Simulation summary

crystal, symmetry, system, functional, average volume per atom [A^3/atom]
Cd5Se6Zn, P-3m1, -, SevenNet-l3i5 (machine-learned potential), 23.0
BePS4Y3, P-43m, ε_biax = -3% in the (001) plane, PW91, 22.0
ZrTiGe2, Pmma, -1% biaxial strain in the (001) plane, GGA-PBEsol, 17.0
ordered K0.5Na0.5BiHf2O6, Pmm2, ε_biax = -0.5% in the (100) plane, GGA-PBEsol, 13.8